DFT results

We ran MACE-MPA-0 (machine-learned potential) on Al1 Co1 Fe3 (space group Cm) (remark: doubtful: the cell and its end members may not have kept one structure) and found that its mixing energy relative to Fe4Co and Al4Co in the I4/m structure is -103.3 meV atom⁻¹.